Calculated properties

Co4Ni [Immm] by r²SCAN -> modulus of elasticity in shear 93.9 GPa, elastic modulus 245 GPa, negative ratio of transverse to axial strain 0.31, density 9.12 g/cm³, modulus of hydrostatic compression 211 GPa, universal anisotropy index A^U 2.2
MgZr2Mn [P4/mmm] by r²SCAN -> modulus of elasticity in shear 41.5 GPa, elastic modulus 104 GPa, negative ratio of transverse to axial strain 0.25, density 5.19 g/cm³, modulus of hydrostatic compression 70.1 GPa, universal anisotropy index A^U 0.94
La3RhIn3Ge2 [P-62m] by r²SCAN -> modulus of elasticity in shear 47.0 GPa, elastic modulus 116 GPa, negative ratio of transverse to axial strain 0.24, density 7.56 g/cm³, modulus of hydrostatic compression 73.9 GPa, universal anisotropy index A^U 0.27
Mn2PdPt [I4/mmm] by r²SCAN -> modulus of elasticity in shear 83.2 GPa, elastic modulus 213 GPa, negative ratio of transverse to axial strain 0.28, density 11.6 g/cm³, modulus of hydrostatic compression 161 GPa, universal anisotropy index A^U 0.64
4H-SnSe2 by r2SCAN+rVV10 -> modulus of elasticity in shear 20.4 GPa, elastic modulus 50.5 GPa, negative ratio of transverse to axial strain 0.24, density 5.82 g/cm³, modulus of hydrostatic compression 24.8 GPa, universal anisotropy index A^U 3.7; vs measured: SnSe2 (trigonal, P-3m1): density = 6.01 g/cm³
TaPd4Pt4 [I4/mmm] by r²SCAN -> modulus of elasticity in shear 75.6 GPa, elastic modulus 205 GPa, negative ratio of transverse to axial strain 0.35, density 16.8 g/cm³, modulus of hydrostatic compression 231 GPa, universal anisotropy index A^U 0.81
TaMoIrPt [Pmmm] by r²SCAN -> modulus of elasticity in shear 164 GPa, elastic modulus 416 GPa, negative ratio of transverse to axial strain 0.27, density 17.9 g/cm³, modulus of hydrostatic compression 300 GPa, universal anisotropy index A^U 0.83
SrLaNi4Si2 [P-6m2] by r²SCAN -> modulus of elasticity in shear 40.3 GPa, elastic modulus 106 GPa, negative ratio of transverse to axial strain 0.32, density 6.01 g/cm³, modulus of hydrostatic compression 94.0 GPa, universal anisotropy index A^U 2.0
Mg3PdPt2Ga3 [P-62m] by r²SCAN -> modulus of elasticity in shear 36.4 GPa, elastic modulus 97.3 GPa, negative ratio of transverse to axial strain 0.34, density 8.80 g/cm³, modulus of hydrostatic compression 84.1 GPa, universal anisotropy index A^U 3.3
Dy3Co6Sn5 [Immm] by r²SCAN -> modulus of elasticity in shear 56.3 GPa, elastic modulus 143 GPa, negative ratio of transverse to axial strain 0.27, density 9.21 g/cm³, modulus of hydrostatic compression 102 GPa, universal anisotropy index A^U 0.23
NbFe4Ru [F-43m] by r²SCAN -> modulus of elasticity in shear 95.3 GPa, elastic modulus 245 GPa, negative ratio of transverse to axial strain 0.28, density 8.77 g/cm³, modulus of hydrostatic compression 189 GPa, universal anisotropy index A^U 0.01
YFeRuB2 [I-4m2] by r²SCAN -> modulus of elasticity in shear 80.8 GPa, elastic modulus 189 GPa, negative ratio of transverse to axial strain 0.17, density 6.82 g/cm³, modulus of hydrostatic compression 95.6 GPa, universal anisotropy index A^U 0.55
InAsO4 [Cmcm] by r²SCAN -> modulus of elasticity in shear 45.1 GPa, elastic modulus 115 GPa, negative ratio of transverse to axial strain 0.27, density 5.36 g/cm³, modulus of hydrostatic compression 75.2 GPa, universal anisotropy index A^U 0.99
CaY4Al5 [P4/mmm] by r²SCAN -> modulus of elasticity in shear 36.4 GPa, elastic modulus 90.4 GPa, negative ratio of transverse to axial strain 0.24, density 3.71 g/cm³, modulus of hydrostatic compression 58.7 GPa, universal anisotropy index A^U 3.8
ZrMoCr [Imma] by r²SCAN -> modulus of elasticity in shear 55.2 GPa, elastic modulus 147 GPa, negative ratio of transverse to axial strain 0.33, density 7.71 g/cm³, modulus of hydrostatic compression 146 GPa, universal anisotropy index A^U 0.16
HgCdSe2 [I-42d] by r2SCAN+rVV10 -> modulus of elasticity in shear 13.5 GPa, elastic modulus 37.4 GPa, negative ratio of transverse to axial strain 0.38, density 6.82 g/cm³, modulus of hydrostatic compression 53.7 GPa, universal anisotropy index A^U 1.4
La4Sb3Te [I4/mmm] by r2SCAN+rVV10 -> modulus of elasticity in shear 33.6 GPa, elastic modulus 84.7 GPa, negative ratio of transverse to axial strain 0.26, density 6.31 g/cm³, modulus of hydrostatic compression 59.0 GPa, universal anisotropy index A^U 1.8
BaCu3Si [P4/nmm] by r²SCAN -> modulus of elasticity in shear 27.5 GPa, elastic modulus 72.6 GPa, negative ratio of transverse to axial strain 0.32, density 6.22 g/cm³, modulus of hydrostatic compression 66.4 GPa, universal anisotropy index A^U 1.7
Sn4TeSe3 [Pm] by r2SCAN+rVV10 -> modulus of elasticity in shear 21.1 GPa, elastic modulus 53.7 GPa, negative ratio of transverse to axial strain 0.27, density 6.15 g/cm³, modulus of hydrostatic compression 37.6 GPa, universal anisotropy index A^U 3.3
Ba2Ir3O10 [C2/m] by r²SCAN -> modulus of elasticity in shear 64.6 GPa, elastic modulus 166 GPa, negative ratio of transverse to axial strain 0.29, density 8.59 g/cm³, modulus of hydrostatic compression 129 GPa, universal anisotropy index A^U 0.25
CrAl3 [I4/mmm] by r²SCAN -> modulus of elasticity in shear 90.0 GPa, elastic modulus 208 GPa, negative ratio of transverse to axial strain 0.16, density 3.75 g/cm³, modulus of hydrostatic compression 101 GPa, universal anisotropy index A^U 0.27
Cr6AlSi [Pm-3] by r²SCAN -> modulus of elasticity in shear 123 GPa, elastic modulus 248 GPa, negative ratio of transverse to axial strain 0.01, density 6.14 g/cm³, modulus of hydrostatic compression 84.3 GPa, universal anisotropy index A^U 0.01
ScCu6Zn6 [Immm] by r²SCAN -> modulus of elasticity in shear 43.7 GPa, elastic modulus 117 GPa, negative ratio of transverse to axial strain 0.34, density 7.75 g/cm³, modulus of hydrostatic compression 121 GPa, universal anisotropy index A^U 0.76
La6Mg23Bi [Fm-3m] by r²SCAN -> modulus of elasticity in shear 23.0 GPa, elastic modulus 57.8 GPa, negative ratio of transverse to axial strain 0.26, density 3.33 g/cm³, modulus of hydrostatic compression 39.4 GPa, universal anisotropy index A^U 0.37